DFT results

We ran r²SCAN+rVV10 on KP (P212121) (at 300 K) and found that its median free path (heat carriers) is 7.5 nm, its median speed (heat carriers) is 1.8 km/s and its median lifetime (heat carriers) is 4.0 ps.
When PbPdF4 (I4/mcm) (at 300 K) is calculated with r²SCAN, the median free path (heat carriers) is 12 nm, the median speed (heat carriers) is 1.6 km/s and the median lifetime (heat carriers) is 6.5 ps.
We ran r²SCAN on MgSnTeO6 (P-31c) (at 600 K) and found that its median free path (heat carriers) is 16 nm, its median speed (heat carriers) is 3.3 km/s and its median lifetime (heat carriers) is 4.1 ps.
We ran r²SCAN on wurtz-stannite Cu2MnSiSe4 (at 300 kelvin) and found that its median free path (heat carriers) is 110 nm, its median speed (heat carriers) is 2.0 km/s and its median lifetime (heat carriers) is 41 ps.
When LaAsO3 (P2_1/c) (at 600 kelvin) is calculated with r²SCAN, the median free path (heat carriers) is 14 nm, the median speed (heat carriers) is 2.6 km/s and the median lifetime (heat carriers) is 4.8 ps.
We ran r²SCAN+U on VSb(PO4)2 (P21/m) (at 600 K) and found that its median free path (heat carriers) is 8.8 nm, its median speed (heat carriers) is 2.7 km/s and its median lifetime (heat carriers) is 3.2 ps.
We ran r²SCAN on Fe6Ge5 (C2/m) (at 300 kelvin) and found that its median free path (heat carriers) is 12 nm, its median speed (heat carriers) is 2.6 km/s and its median lifetime (heat carriers) is 4.2 ps.
We ran r²SCAN+U on CoMnV4O12 (P1) (at 300 K) and found that its median free path (heat carriers) is 5.1 nm, its median speed (heat carriers) is 2.5 km/s and its median lifetime (heat carriers) is 2.3 ps.
When tellurium dioxide (C2) (at 300 kelvin) is calculated with r²SCAN, the median free path (heat carriers) is 3.3 nm, the median speed (heat carriers) is 2.0 km/s and the median lifetime (heat carriers) is 1.7 ps.
We ran r²SCAN on LaYO2Te (I4mm) (at 600 kelvin) and found that its median free path (heat carriers) is 3.6 nm, its median speed (heat carriers) is 2.5 km/s and its median lifetime (heat carriers) is 2.0 ps.
We ran r²SCAN on Ag5BS4 (Pmmn) (at 300 K) and found that its median free path (heat carriers) is 3.3 nm, its median speed (heat carriers) is 1.3 km/s and its median lifetime (heat carriers) is 2.8 ps.
We ran r²SCAN on orthorhombic perovskite neodymium scandate (at 300 kelvin) and found that its median free path (heat carriers) is 71 nm, its median speed (heat carriers) is 3.2 km/s and its median lifetime (heat carriers) is 19 ps.
We ran r²SCAN+rVV10 on WMo3Te2Se6 (P3m1) (at 300 K) and found that its median free path (heat carriers) is 120 nm, its median speed (heat carriers) is 2.6 km/s and its median lifetime (heat carriers) is 37 ps.
When defect chalcopyrite cadmium aluminum selenide (at 600 kelvin) is calculated with r²SCAN+rVV10, the median free path (heat carriers) is 42 nm, the median speed (heat carriers) is 2.1 km/s and the median lifetime (heat carriers) is 18 ps.
We ran r²SCAN+rVV10 on chromium antimony triselenide (P2_1/m) (at 600 kelvin) and found that its median free path (heat carriers) is 31 nm, its median speed (heat carriers) is 2.0 km/s and its median lifetime (heat carriers) is 13 ps.
When CuMg2O3 (C2/m) (at 300 kelvin) is calculated with r²SCAN, the median free path (heat carriers) is 69 nm, the median speed (heat carriers) is 4.5 km/s and the median lifetime (heat carriers) is 13 ps.
When MnCr2TeO8 (Cmmm) (at 300 K) is calculated with r²SCAN+U, the median free path (heat carriers) is 92 nm, the median speed (heat carriers) is 4.3 km/s and the median lifetime (heat carriers) is 20 ps.
When Fe2P-type Pd2Ge (at 300 kelvin) is calculated with r²SCAN, the median free path (heat carriers) is 7.3 nm, the median speed (heat carriers) is 2.0 km/s and the median lifetime (heat carriers) is 2.6 ps.
When MgZnGe2O6 (C2/c) (at 300 kelvin) is calculated with r²SCAN, the median free path (heat carriers) is 43 nm, the median speed (heat carriers) is 3.4 km/s and the median lifetime (heat carriers) is 9.9 ps.
We ran r²SCAN on orthorhombic nickel diselenide (at 300 kelvin) and found that its median free path (heat carriers) is 26 nm, its median speed (heat carriers) is 2.3 km/s and its median lifetime (heat carriers) is 12 ps.
We ran r²SCAN on BaBiMgF7 (P21/c) (at 300 K) and found that its median free path (heat carriers) is 5.0 nm, its median speed (heat carriers) is 1.7 km/s and its median lifetime (heat carriers) is 3.0 ps.
When Ca2GaVO6 (P2_1/c) (at 300 kelvin) is calculated with r²SCAN, the median free path (heat carriers) is 12 nm, the median speed (heat carriers) is 3.7 km/s and the median lifetime (heat carriers) is 3.1 ps.
We ran r²SCAN on Ga3PSe3 (Pmn21) (at 300 K) and found that its median free path (heat carriers) is 65 nm, its median speed (heat carriers) is 1.9 km/s and its median lifetime (heat carriers) is 33 ps.
We ran r²SCAN on Ca5Al2P6 (Pbam) (at 600 kelvin) and found that its median free path (heat carriers) is 14 nm, its median speed (heat carriers) is 3.8 km/s and its median lifetime (heat carriers) is 3.1 ps.
When Y3BiS6 (R-3) (at 300 K) is calculated with r²SCAN+rVV10, the median free path (heat carriers) is 95 nm, the median speed (heat carriers) is 2.1 km/s and the median lifetime (heat carriers) is 32 ps.
We ran r²SCAN+rVV10 on MgGeSb2 (I-42d) (at 600 kelvin) and found that its median free path (heat carriers) is 73 nm, its median speed (heat carriers) is 1.9 km/s and its median lifetime (heat carriers) is 36 ps.
We ran r²SCAN on monoclinic Y2MoO6 (at 300 kelvin) and found that its median free path (heat carriers) is 20 nm, its median speed (heat carriers) is 2.9 km/s and its median lifetime (heat carriers) is 5.7 ps.
We ran r²SCAN on Cr2VS4 (C2/m) (at 300 kelvin) and found that its median free path (heat carriers) is 66 nm, its median speed (heat carriers) is 3.5 km/s and its median lifetime (heat carriers) is 18 ps.
When silicon telluride (P-31m) (at 300 kelvin) is calculated with r²SCAN+rVV10, the median free path (heat carriers) is 48 nm, the median speed (heat carriers) is 2.0 km/s and the median lifetime (heat carriers) is 19 ps.
When ZrGeSe3S (Cmc2_1) (at 300 kelvin) is calculated with r²SCAN+rVV10, the median free path (heat carriers) is 50 nm, the median speed (heat carriers) is 2.1 km/s and the median lifetime (heat carriers) is 22 ps.
We ran r²SCAN on Rb2Zr(IO3)6 (R-3) (at 600 kelvin) and found that its median free path (heat carriers) is 5.2 nm, its median speed (heat carriers) is 1.8 km/s and its median lifetime (heat carriers) is 2.6 ps.
When BiCoO(AsO4) (P-1) (at 600 kelvin) is calculated with r²SCAN+U, the median free path (heat carriers) is 17 nm, the median speed (heat carriers) is 2.2 km/s and the median lifetime (heat carriers) is 6.5 ps.